DFT results

PET-OMat-S (machine-learned potential) predicts that Ru(Fe) in Be4FeSi (space group F-43m, No. 216) (on 1 of 8 sublattice sites) has a substitution energy of -0.63 eV.
r2SCAN meta-GGA predicts that Al substituting for Pt in fluorite-type PtSn2 (space group Fm-3m) (1 in 8) (remark: doubtful) has a substitution energy of 2.17 eV.
DFT-LDA predicts that I(Pb)⁰ (site 2 of 3) in Pb3TeO4I2 (space group C2, No. 5) (supercell size: 30 atoms) (remark: doubtful: the moment doesn't fit the electron count, so bands are partly filled on this k-mesh) has a net spin moment of the cell of 0.664 μB and a largest spin moment on one atom of 0.147 μB.
TM predicts that a neutral H interstitial in Ta8Pt (space group I4/mmm) (27-atom cell) has a density of states within about 0.4 eV of the Fermi level of 0.768 states/eV per atom.
HSE06 hybrid DFT gives the Pb3S2Se (0 1 0) surface (space group P21/m, No. 11) (9.0 Å thick) (remark: doubtful: the cells may differ in a second way, such as a distortion that only some of them made, so their differences needn't come from the stated change) an ionization potential of 4.75 eV.
r2SCAN+SOC predicts that V(Ba)⁰ in Ba2ScPd4Sb3 (space group P-4m2, No. 115) (30-atom supercell, referenced to the pure elements) (remark: doubtful: it includes the strain energy of another functional's geometry) has a defect formation energy of 3.49 eV.
DFT (PBEsol) predicts that IrPt5Pd4Si5 (space group C2, No. 5) (intermediate pair configuration) (remark: doubtful: the cells may differ in a second way, such as a distortion that only some of them made, so their differences needn't come from the stated change) has an interaction energy of the pair (negative for attraction) of 0.034 eV.
DFT (PBEsol) predicts that WMo6 (space group I4/mmm, No. 139) has a density of states within about 0.2 eV of the Fermi level of 0.610 states/eV per atom, a shear modulus (Hill average) of 130.4 GPa, a Young's modulus (Hill average) of 339.7 GPa, an elastic constant C11 of 504.9 GPa, an elastic constant C12 of 176.8 GPa and an elastic constant C13 of 177.3 GPa.
HSE06 hybrid DFT gives Mg5Pt6Al (space group Immm, No. 71) a calculated band gap of 0.00 eV.
PBEsol+DMFT predicts that W(Nb) in NbSe2Cl2 (space group P-1, No. 2) (on 1 of 6 sublattice sites) has a largest lasting moment of a d shell in the paramagnet of 0.065 μB and a largest instantaneous moment of a d shell of 1.582 μB.
HSE03+SOC predicts that a thin (11-20)-oriented layer of Co2NiSi3 (~8 Å thick ({110} of the parent cubic lattice), outermost Co replaced by Pd) has a work function of 4.84 eV.
r2SCAN meta-GGA gives Ni2InGa2 (space group P-3m1, No. 164) a lattice constant a of 4.245 Å, a lattice constant c of 4.838 Å, a density of 8.173 g/cm³, a mean distance to the nearest neighbour of 2.415 Å and a shortest distance between two atoms of 2.380 Å.